Relaxed structures from a DFT study of these cases:
- an O vacancy with added 2 H near the interface of orthorhombic Hf0.5Zr0.5O2(100) on amorphous SiO2
- an O vacancy near the interface of orthorhombic Hf0.5Zr0.5O2(100) on amorphous SiO2

They can include metastable forms and reference structures, such as a clean host or a free molecule. Learned potentials proposed many of the starting structures, and made any amorphous part.

A periodic cell (H2Hf25O173Si37Zr25, charge +2), relaxed in r2SCAN:
262
Lattice="11.3069 0 0 0.0483 11.343 0 0 0 25.8547" pbc="T T T"
O 9.659 7.987 0.017
O 11.175 10.252 0.031
O 6.72 1.057 0.111
O 2.849 6.006 0.088
O 9.3 1.864 0.241
O 4.91 7.647 0.2
O 0.339 6.795 0.27
O 7.24 8.842 0.258
O 4.87 4.124 0.36
O 2.436 10.932 0.379
Zr 9.092 4.117 0.936
Zr 2.387 1.841 0.968
Hf 1.079 5.005 0.974
Hf 3.545 9.324 1.084
Zr 11.278 8.595 1.203
Hf 5.89 2.78 1.327
Zr 4.614 5.838 1.271
Zr 6.821 10.704 1.269
Hf 10.441 0.607 1.432
Hf 8.2 7.399 1.411
O 4.234 1.599 1.75
O 8.782 10.743 1.732
O 10.9 3.699 1.813
O 6.558 6.209 1.85
O 1.855 8.441 1.864
O 0.918 1.089 2.449
O 7.659 3.323 2.397
O 2.003 3.403 2.441
O 5.297 10.084 2.387
O 3.139 5.58 2.606
O 8.867 5.611 2.579
O 9.887 7.929 2.564
O 6.466 1.027 2.722
O 4.149 7.909 2.659
O 11.021 10.238 2.686
O 0.664 6.144 2.906
O 5.256 4.048 2.967
O 7.467 8.687 2.965
O 2.997 10.724 3.009
O 9.766 1.633 3.089
Zr 4.584 0.516 3.614
Zr 0.238 2.859 3.617
Zr 7.034 5.122 3.642
Zr 2.408 7.335 3.62
Zr 9.256 9.702 3.728
Hf 7.93 1.822 4.011
Hf 3.411 4.087 4.003
Hf 10.28 6.31 4.018
Hf 5.637 8.596 3.961
Hf 1.244 10.89 3.982
O 3.482 1.999 4.438
O 10.319 4.25 4.509
O 5.809 6.538 4.466
O 1.235 8.803 4.489
O 8.08 11.116 4.515
O 0.495 1.291 5.027
O 7.284 3.566 5.048
O 5.055 10.348 5.019
O 2.749 5.82 5.103
O 9.56 8.101 5.061
O 1.666 3.567 5.23
O 8.455 5.84 5.223
O 6.169 1.309 5.325
O 3.933 8.092 5.27
O 10.707 10.392 5.275
O 4.677 4.262 5.702
O 0.184 6.533 5.705
O 6.954 8.823 5.671
O 2.471 11.095 5.709
O 9.157 2.027 5.751
Zr 2.301 1.815 6.285
Zr 9.099 4.093 6.3
Zr 4.569 6.352 6.283
Zr 0.069 8.642 6.274
Zr 6.847 10.903 6.285
Hf 10.358 0.648 6.612
Hf 8.114 7.442 6.594
Hf 3.645 9.693 6.613
Hf 5.852 2.894 6.658
Hf 1.358 5.147 6.656
O 6.419 6.252 7.117
O 1.921 8.575 7.133
O 4.135 1.756 7.177
O 10.944 3.993 7.166
O 8.676 10.848 7.171
O 0.82 1.147 7.605
O 9.885 7.974 7.647
O 7.618 3.453 7.727
O 3.138 5.674 7.695
O 5.396 10.252 7.651
O 11.037 10.235 7.838
O 1.991 3.41 7.945
O 8.771 5.71 7.854
O 4.272 8.001 7.888
O 6.531 1.178 7.982
O 0.749 6.291 8.344
O 7.507 8.588 8.336
O 9.762 1.77 8.431
O 5.235 3.976 8.427
O 3.06 10.838 8.381
Zr 6.936 5.243 8.92
Zr 2.501 7.454 8.886
Zr 9.213 9.766 8.892
Zr 4.747 0.661 8.958
Zr 0.174 2.908 8.959
Hf 1.215 10.853 9.148
Hf 10.204 6.452 9.18
Hf 5.7 8.73 9.297
Hf 7.928 1.957 9.357
Hf 3.42 4.067 9.353
O 5.698 6.635 9.712
O 1.222 8.801 9.672
O 10.303 4.388 9.823
O 3.53 1.992 9.988
O 8.283 11.307 9.984
O 0.637 1.235 10.132
O 9.6 8.187 10.247
O 5.186 10.494 10.245
O 2.74 5.857 10.274
O 7.302 3.737 10.441
O 8.41 6.01 10.428
O 10.712 10.415 10.379
O 1.6 3.583 10.637
O 3.892 8.24 10.605
O 6.191 1.492 10.65
O 11.318 6.59 11.016
O 7.021 8.971 10.968
O 4.656 4.313 11.076
O 9.175 2.246 11.158
O 2.282 10.857 11.164
Zr 0.13 8.702 11.446
Zr 2.206 1.575 11.514
Zr 9.057 4.318 11.507
Zr 4.474 6.43 11.475
Hf 10.006 0.458 11.678
Zr 6.753 10.992 11.683
Hf 1.25 5.323 11.847
Hf 8.235 7.59 11.85
Hf 5.936 3.085 12.122
O 6.401 6.389 12.206
O 1.795 8.26 12.365
Hf 3.335 9.511 12.36
O 10.896 4.045 12.503
O 8.482 11.145 12.609
O 0.29 1.523 12.651
O 3.001 5.875 12.862
O 9.896 8.22 12.899
O 3.48 1.071 13.012
O 10.985 10.382 12.979
O 8.816 5.844 13.05
O 5.147 10.419 13.093
O 6.1 1.3 13.163
O 4.626 7.764 13.248
O 1.956 3.336 13.262
O 7.488 3.833 13.287
Si 0.346 2.945 13.377
O 4.608 3.51 13.63
Si 6.123 7.267 13.614
O 7.302 8.321 13.562
Si 4.801 0.535 13.785
O 0.786 5.884 13.798
Si 10.313 9.33 14.015
Si 7.841 5.186 14.182
Si 2.257 6.186 14.344
O 2.67 9.907 14.253
Si 3.214 3.598 14.381
O 6.535 6.066 14.68
O 11.176 2.827 14.881
O 0.231 8.803 14.925
O 9.137 9.622 15.11
O 2.903 4.958 15.197
Si 1.821 8.981 15.242
O 2.461 7.489 15.268
O 4.769 0.657 15.426
O 2.946 2.458 15.517
O 8.708 5.004 15.578
O 0.381 0.33 15.97
Si 11.171 1.829 16.113
Si 4.165 1.842 16.363
O 9.582 1.73 16.515
O 5.278 3.031 16.613
O 9.467 7.408 16.6
Si 9.115 8.998 16.598
Si 9.394 5.812 16.802
O 1.682 9.582 16.8
O 10.844 5.093 17.168
Si 0.46 10.557 17.175
O 0.609 2.651 17.326
O 7.695 9.239 17.401
O 10.257 9.89 17.407
O 7.604 2.939 17.829
O 3.619 1.442 17.859
Si 9.043 2.334 17.906
Si 6.083 3.501 17.922
H 9.249 0.075 18.022
Si 10.969 3.745 18.034
O 6.147 5.094 18.221
O 8.693 5.476 18.226
O 0.509 0.129 18.542
O 8.841 0.735 18.649
Si 7.024 8.914 18.864
Si 7.361 5.799 19.075
O 5.485 2.697 19.181
O 7.384 7.394 19.226
O 5.427 8.988 19.175
Si 4.141 1.823 19.352
O 0.655 4.059 19.441
H 1.35 3.357 19.561
O 1.094 6.753 19.59
O 0.842 9.361 19.783
O 7.7 10.018 19.874
Si 0.367 10.86 20.039
O 4.516 0.479 20.126
Si 8.656 11.254 20.165
O 3.139 2.712 20.33
Si 1.527 8.094 20.449
O 3.113 8.315 20.378
O 7.454 5.106 20.52
Si 1.081 5.408 20.457
O 10.129 10.799 20.517
Si 4.678 8.635 20.597
O 2.561 5.085 20.904
O 1.084 0.393 21.126
O 8.073 1.067 21.096
O 5.023 4.376 21.186
O 5.355 7.373 21.343
Si 3.526 3.909 21.447
Si 4.629 0.076 21.698
O 0.078 5.452 21.693
O 4.881 9.834 21.66
Si 6.517 4.612 21.751
O 0.85 7.92 21.91
O 7.115 3.214 22.251
O 3.292 0.477 22.447
O 5.845 0.859 22.407
Si 7.25 1.631 22.388
Si 1.706 0.65 22.607
Si 0.348 6.649 22.82
O 6.44 5.698 22.938
Si 5.477 7.009 22.934
O 3.323 3.68 23.023
O 1.36 2.145 23.119
O 4.04 6.737 23.584
O 8.099 1.367 23.73
O 10.316 6.785 23.673
O 1.219 10.908 23.675
O 1.588 6.314 23.758
O 6.184 8.219 23.753
Si 2.454 2.858 24.152
Si 2.796 6.995 24.641
O 3.267 1.735 24.945
O 2.634 8.516 25.139
Si 7.924 1.889 25.249
Si 10.155 6.449 25.284
Si 5.861 8.683 25.261
Si 1.126 11.085 25.277
O 1.826 3.599 25.484
O 10.665 4.815 25.514
O 7.436 3.395 25.585
O 5.187 10.11 25.618
O 0.573 1.218 25.767
O 8.606 5.899 25.817

A periodic cell (H2Hf25O173Si37Zr25, charge +2), relaxed in r2SCAN:
262
Lattice="11.3069 0 0 0.0483 11.343 0 0 0 25.8547" pbc="T T T"
O 9.675 8.015 0.029
O 11.209 10.28 0.026
O 6.751 1.069 0.112
O 2.865 6.025 0.155
O 4.923 7.654 0.204
O 9.324 1.891 0.26
O 0.331 6.794 0.324
O 7.251 8.842 0.254
O 4.876 4.125 0.392
O 2.47 10.955 0.387
Zr 2.43 1.866 0.938
Zr 9.111 4.137 0.949
Hf 1.083 4.986 0.937
Hf 3.561 9.332 1.091
Zr 11.303 8.622 1.197
Hf 5.917 2.788 1.346
Zr 4.643 5.851 1.289
Zr 6.846 10.71 1.259
Hf 10.476 0.624 1.429
Hf 8.227 7.418 1.421
O 8.809 10.748 1.729
O 4.262 1.597 1.754
O 10.919 3.701 1.818
O 6.586 6.217 1.867
O 1.869 8.458 1.893
O 0.953 1.105 2.449
O 7.694 3.332 2.419
O 2.036 3.43 2.423
O 5.332 10.096 2.394
O 8.895 5.624 2.592
O 9.923 7.939 2.573
O 6.498 1.035 2.724
O 3.222 5.599 2.67
O 4.172 7.929 2.663
O 11.048 10.253 2.685
O 0.71 6.131 2.938
O 5.296 4.029 2.998
O 7.494 8.693 2.976
O 3.026 10.723 3.022
O 9.796 1.633 3.1
Zr 4.614 0.521 3.611
Zr 0.272 2.867 3.611
Zr 2.43 7.337 3.624
Zr 7.062 5.126 3.653
Zr 9.283 9.711 3.726
Hf 7.96 1.827 4.013
Hf 3.439 4.09 4.019
Hf 10.315 6.312 4.019
Hf 5.659 8.602 3.963
Hf 1.271 10.897 3.978
O 3.497 1.994 4.444
O 10.339 4.248 4.516
O 5.833 6.542 4.482
O 1.254 8.809 4.505
O 8.101 11.117 4.523
O 0.519 1.295 5.028
O 5.076 10.351 5.026
O 7.308 3.567 5.064
O 2.765 5.824 5.135
O 9.581 8.107 5.069
O 1.688 3.568 5.235
O 8.48 5.841 5.237
O 6.186 1.311 5.328
O 3.954 8.094 5.271
O 10.725 10.398 5.274
O 4.698 4.262 5.718
O 0.195 6.533 5.727
O 6.972 8.823 5.685
O 2.486 11.093 5.719
O 9.176 2.028 5.762
Zr 2.32 1.812 6.282
Zr 9.12 4.093 6.301
Zr 4.587 6.357 6.286
Zr 0.088 8.644 6.272
Zr 6.865 10.903 6.284
Hf 10.379 0.646 6.606
Hf 8.134 7.44 6.598
Hf 3.663 9.691 6.611
Hf 5.874 2.891 6.661
Hf 1.375 5.147 6.662
O 6.439 6.248 7.133
O 1.942 8.566 7.14
O 4.152 1.754 7.188
O 10.961 3.987 7.177
O 8.694 10.848 7.179
O 0.835 1.147 7.607
O 7.637 3.448 7.737
O 3.158 5.666 7.715
O 9.904 7.97 7.661
O 5.413 10.249 7.659
O 11.054 10.231 7.832
O 2.007 3.403 7.95
O 8.789 5.706 7.876
O 4.296 7.991 7.884
O 6.547 1.171 7.983
O 7.527 8.585 8.348
O 9.777 1.764 8.442
O 5.254 3.973 8.438
O 0.762 6.275 8.364
O 3.076 10.832 8.385
Zr 6.953 5.236 8.925
Zr 2.516 7.452 8.886
Zr 9.236 9.759 8.886
Zr 4.758 0.655 8.959
Zr 0.192 2.898 8.954
Hf 1.228 10.847 9.145
Hf 10.221 6.449 9.193
Hf 7.942 1.947 9.35
Hf 3.429 4.069 9.344
Hf 5.713 8.726 9.292
O 5.727 6.632 9.736
O 1.22 8.787 9.666
O 10.312 4.372 9.842
O 3.548 1.993 10.004
O 8.299 11.297 9.995
O 0.647 1.231 10.127
O 2.746 5.854 10.286
O 9.61 8.18 10.261
O 5.189 10.481 10.258
O 7.313 3.723 10.449
O 10.728 10.403 10.376
O 8.427 5.998 10.465
O 6.194 1.476 10.631
O 1.608 3.574 10.65
O 3.9 8.232 10.573
O 11.321 6.569 11.041
O 7.026 8.954 10.983
O 4.663 4.322 11.07
O 2.279 10.857 11.139
O 9.176 2.234 11.175
Zr 2.203 1.571 11.516
Zr 9.085 4.291 11.503
Zr 4.476 6.433 11.464
Zr 0.154 8.69 11.451
Hf 10.011 0.435 11.677
Zr 6.771 10.981 11.684
Hf 1.261 5.301 11.863
Hf 8.255 7.597 11.857
Hf 5.897 3.051 12.074
O 6.418 6.377 12.259
O 1.835 8.251 12.332
Hf 3.36 9.533 12.324
O 10.888 4.023 12.549
O 0.285 1.501 12.64
O 8.497 11.12 12.619
O 3.033 5.835 12.867
O 9.908 8.209 12.914
O 3.494 1.021 12.994
O 11.011 10.362 12.973
O 6.121 1.286 13.141
O 8.821 5.839 13.118
O 5.183 10.406 13.1
O 4.618 7.802 13.198
O 1.932 3.291 13.293
O 7.4 3.834 13.284
Si 0.323 2.898 13.414
O 4.574 3.439 13.614
Si 6.101 7.334 13.609
O 7.31 8.348 13.577
Si 4.826 0.525 13.779
O 0.815 5.865 13.809
Si 10.359 9.314 14.027
Si 7.678 5.231 14.064
O 2.709 9.892 14.21
Si 2.295 6.139 14.349
Si 3.197 3.532 14.401
O 6.469 6.126 14.708
O 11.115 2.723 14.901
O 0.296 8.752 14.889
O 9.206 9.629 15.143
O 2.913 4.902 15.207
O 2.543 7.456 15.229
Si 1.889 8.941 15.202
O 4.825 0.683 15.416
O 2.914 2.384 15.531
O 8.508 4.915 15.627
O 0.387 0.253 15.972
H 8.12 4.123 16.097
Si 11.137 1.736 16.16
Si 4.17 1.831 16.371
O 9.542 1.574 16.543
O 9.397 7.349 16.489
O 5.168 3.136 16.571
Si 9.202 8.983 16.624
O 1.805 9.532 16.746
Si 9.406 5.806 16.85
O 10.759 4.945 17.003
Si 0.565 10.467 17.163
O 0.526 2.579 17.371
O 7.611 3.114 17.351
O 10.442 9.677 17.413
O 7.802 9.285 17.47
Si 8.955 2.347 17.834
Si 6.086 3.572 17.812
H 8.149 0.232 17.859
O 3.785 1.375 17.886
Si 10.932 3.713 18.09
O 6.174 5.148 18.189
O 8.708 5.481 18.255
O 0.741 0.012 18.508
O 8.287 0.869 18.591
Si 7.055 8.922 18.911
O 5.7 2.679 19.088
Si 7.365 5.811 19.111
O 5.45 8.971 19.167
O 7.433 7.403 19.259
Si 4.353 1.79 19.361
O 0.213 4.191 19.478
O 1.023 6.738 19.654
O 0.637 9.305 19.948
O 7.694 10.028 19.935
Si 0.37 10.873 19.995
Si 8.504 0.017 20.108
O 4.829 0.476 20.142
O 10.094 11.107 20.211
O 3.059 8.373 20.269
O 3.373 2.6 20.362
Si 0.924 5.304 20.413
O 7.44 5.076 20.528
Si 1.483 8.063 20.487
Si 4.624 8.63 20.562
O 2.428 4.921 20.789
O 1.047 0.357 21.143
O 8.028 1.106 21.139
O 4.962 4.509 21.101
O 5.28 7.367 21.328
Si 3.505 3.893 21.374
Si 4.691 0.052 21.712
Si 6.436 4.624 21.736
O 4.823 9.8 21.654
O 0.074 5.443 21.772
O 0.996 7.876 22.018
O 3.315 0.509 22.347
O 6.919 3.19 22.261
Si 7.208 1.632 22.439
Si 1.733 0.654 22.575
O 5.888 0.728 22.558
O 6.404 5.713 22.923
Si 0.398 6.611 22.864
Si 5.438 7.024 22.922
O 3.36 3.691 22.975
O 1.393 2.144 23.105
O 4.017 6.757 23.609
O 8.141 1.458 23.739
O 10.357 6.827 23.705
O 6.166 8.228 23.74
O 1.295 10.919 23.68
O 1.583 6.242 23.869
Si 2.495 2.875 24.107
Si 2.791 6.989 24.684
O 3.307 1.759 24.924
O 2.617 8.513 25.182
Si 7.95 1.921 25.267
Si 10.17 6.472 25.295
Si 5.871 8.687 25.255
Si 1.167 11.107 25.271
O 1.859 3.614 25.449
O 10.672 4.82 25.512
O 7.447 3.419 25.622
O 5.201 10.114 25.624
O 0.608 1.238 25.766
O 8.627 5.921 25.832

A periodic cell (H2Hf25O173Si37Zr25, charge +2), relaxed in r2SCAN:
262
Lattice="11.3069 0 0 0.0483 11.343 0 0 0 25.8547" pbc="T T T"
O 9.682 7.992 0.012
O 11.197 10.271 0.025
O 2.87 6.015 0.116
O 6.724 1.083 0.171
O 4.94 7.652 0.212
O 9.306 1.911 0.311
O 0.354 6.79 0.287
O 7.265 8.845 0.266
O 4.846 4.11 0.413
O 2.454 10.938 0.361
Zr 2.421 1.853 0.932
Hf 1.098 4.986 0.941
Zr 9.112 4.138 0.973
Hf 3.558 9.317 1.059
Zr 11.295 8.607 1.188
Zr 4.633 5.85 1.284
Zr 6.834 10.702 1.275
Hf 10.469 0.616 1.436
Hf 5.897 2.789 1.38
Hf 8.224 7.403 1.411
O 8.799 10.75 1.742
O 4.243 1.588 1.766
O 10.924 3.706 1.831
O 6.584 6.197 1.863
O 1.87 8.447 1.864
O 0.943 1.095 2.448
O 2.031 3.412 2.431
O 5.313 10.086 2.393
O 7.685 3.326 2.451
O 3.187 5.588 2.642
O 8.889 5.618 2.598
O 9.911 7.933 2.562
O 4.166 7.914 2.655
O 11.041 10.24 2.682
O 6.476 1.027 2.756
O 0.694 6.142 2.925
O 5.281 4.034 3.018
O 7.483 8.684 2.974
O 3.009 10.717 3.02
O 9.792 1.625 3.114
Zr 4.588 0.51 3.618
Zr 0.262 2.859 3.616
Zr 2.423 7.336 3.613
Zr 7.054 5.121 3.662
Zr 9.272 9.704 3.722
Hf 7.948 1.821 4.027
Hf 3.422 4.086 4.016
Hf 10.308 6.309 4.019
Hf 5.649 8.595 3.96
Hf 1.258 10.89 3.977
O 3.49 1.994 4.455
O 10.334 4.247 4.524
O 5.819 6.537 4.481
O 1.242 8.799 4.496
O 8.096 11.108 4.532
O 0.511 1.286 5.031
O 5.069 10.343 5.028
O 7.294 3.565 5.08
O 2.754 5.82 5.123
O 9.572 8.098 5.064
O 1.677 3.562 5.244
O 8.469 5.837 5.237
O 3.941 8.09 5.267
O 10.715 10.391 5.272
O 6.183 1.305 5.351
O 4.681 4.257 5.728
O 0.187 6.526 5.727
O 6.961 8.815 5.685
O 2.482 11.088 5.717
O 9.169 2.026 5.771
Zr 2.31 1.805 6.288
Zr 9.108 4.09 6.306
Zr 4.574 6.35 6.283
Zr 0.079 8.636 6.268
Zr 6.856 10.894 6.29
Hf 10.369 0.638 6.606
Hf 8.122 7.434 6.596
Hf 3.656 9.684 6.611
Hf 5.86 2.888 6.67
Hf 1.364 5.14 6.664
O 6.426 6.24 7.132
O 1.932 8.562 7.137
O 4.14 1.752 7.197
O 10.949 3.985 7.184
O 8.683 10.844 7.187
O 0.821 1.139 7.604
O 7.624 3.445 7.75
O 3.144 5.662 7.712
O 9.891 7.966 7.657
O 5.404 10.243 7.663
O 11.046 10.221 7.826
O 8.775 5.702 7.873
O 4.285 7.987 7.884
O 6.535 1.165 8.002
O 1.99 3.4 7.969
O 9.764 1.76 8.449
O 0.75 6.275 8.362
O 7.514 8.576 8.35
O 3.068 10.828 8.383
O 5.238 3.967 8.456
Zr 6.938 5.235 8.926
Zr 2.507 7.444 8.883
Zr 9.226 9.749 8.884
Zr 4.746 0.647 8.963
Zr 0.167 2.896 8.963
Hf 1.219 10.84 9.136
Hf 10.207 6.44 9.19
Hf 5.703 8.718 9.297
Hf 7.926 1.949 9.362
Hf 3.416 4.058 9.358
O 5.697 6.62 9.729
O 1.218 8.784 9.664
O 10.295 4.372 9.848
O 3.538 1.984 10.01
O 8.304 11.299 10.013
O 0.646 1.223 10.117
O 2.73 5.846 10.289
O 9.598 8.172 10.258
O 5.181 10.476 10.261
O 10.72 10.396 10.36
O 7.284 3.725 10.462
O 8.409 5.996 10.459
O 3.89 8.226 10.581
O 6.187 1.474 10.656
O 1.599 3.564 10.684
O 11.312 6.569 11.031
O 7.021 8.956 10.985
O 4.632 4.304 11.107
O 2.281 10.846 11.145
O 9.164 2.239 11.176
Zr 0.14 8.686 11.44
Zr 2.191 1.554 11.512
Zr 9.044 4.3 11.517
Zr 4.46 6.426 11.474
Hf 9.973 0.425 11.652
Zr 6.752 10.975 11.695
Hf 1.243 5.308 11.862
Hf 8.236 7.583 11.867
Hf 5.887 3.054 12.104
O 6.394 6.387 12.225
O 1.819 8.232 12.336
Hf 3.346 9.507 12.331
O 10.871 4.035 12.537
O 0.264 1.492 12.616
O 8.476 11.132 12.631
O 3.016 5.815 12.888
O 9.902 8.195 12.904
O 10.995 10.356 12.942
O 3.453 1.043 13.027
O 8.788 5.818 13.12
O 5.149 10.414 13.107
O 6.092 1.288 13.16
O 4.607 7.782 13.214
O 7.399 3.817 13.294
Si 0.281 2.889 13.379
O 1.889 3.274 13.364
Si 6.096 7.293 13.61
O 7.295 8.323 13.582
O 4.543 3.42 13.685
Si 4.791 0.532 13.783
O 0.784 5.883 13.805
Si 10.347 9.313 14.004
Si 7.722 5.175 14.156
O 2.696 9.897 14.217
Si 3.159 3.559 14.438
Si 2.26 6.161 14.35
O 6.456 6.079 14.689
O 10.988 2.677 14.843
O 0.284 8.766 14.874
O 9.192 9.657 15.096
O 2.848 4.923 15.242
O 2.519 7.469 15.239
Si 1.868 8.956 15.21
O 4.775 0.718 15.421
O 8.494 4.875 15.646
O 2.873 2.469 15.679
O 0.35 0.213 15.912
Si 11.033 1.653 16.053
Si 4.204 1.864 16.404
O 9.409 7.345 16.38
H 7.992 3.831 16.498
O 9.55 1.547 16.647
O 5.216 3.166 16.574
Si 9.143 8.964 16.558
Si 9.382 5.798 16.731
O 1.764 9.548 16.756
H 1.521 2.821 16.865
O 10.789 4.982 16.91
O 0.601 2.632 17.204
Si 0.487 10.443 17.155
O 7.686 3.191 17.299
O 7.706 9.148 17.322
O 10.382 9.645 17.379
Si 6.102 3.64 17.822
O 3.822 1.427 17.922
Si 9.019 2.339 17.95
Si 10.907 3.822 18.046
O 6.24 5.203 18.177
O 8.781 5.52 18.218
O 0.611 0.083 18.45
Si 7.049 8.946 18.819
O 8.4 1.305 18.966
O 5.765 2.721 19.079
Si 7.453 5.872 19.098
O 5.448 8.921 19.15
O 0.393 4.239 19.348
O 7.498 7.455 19.274
Si 4.429 1.816 19.395
O 1.15 6.785 19.628
O 7.649 10.161 19.69
O 0.797 9.375 19.852
Si 0.326 10.896 19.962
Si 8.502 0.086 20.066
O 4.906 0.507 20.165
O 10.055 10.954 20.196
O 3.432 2.62 20.377
Si 1.032 5.347 20.367
O 3.13 8.402 20.406
O 7.512 5.094 20.493
Si 1.543 8.118 20.488
Si 4.713 8.636 20.599
O 2.515 4.946 20.797
O 0.96 0.43 21.108
O 5.046 4.482 21.127
O 5.361 7.357 21.349
O 8.026 0.766 21.407
Si 3.574 3.906 21.401
Si 4.713 0.066 21.732
Si 6.542 4.597 21.715
O 0.12 5.465 21.688
O 4.995 9.827 21.66
O 0.914 7.935 21.97
O 7.078 3.152 22.155
O 3.253 0.387 22.26
Si 1.696 0.65 22.534
Si 7.206 1.588 22.498
O 5.762 0.883 22.646
Si 0.398 6.629 22.811
O 6.494 5.674 22.917
Si 5.513 6.979 22.931
O 3.399 3.691 22.994
O 1.428 2.15 23.079
O 4.088 6.702 23.613
O 10.365 6.772 23.68
O 1.241 10.937 23.657
O 8.103 1.468 23.826
O 1.621 6.28 23.781
O 6.221 8.185 23.762
Si 2.515 2.865 24.105
Si 2.826 6.975 24.64
O 3.305 1.734 24.92
O 2.668 8.502 25.137
Si 7.923 1.937 25.333
Si 10.182 6.45 25.28
Si 5.892 8.677 25.257
Si 1.143 11.108 25.253
O 1.869 3.602 25.447
O 10.681 4.806 25.527
O 5.218 10.107 25.613
O 7.42 3.434 25.677
O 0.589 1.235 25.765
O 8.635 5.906 25.829
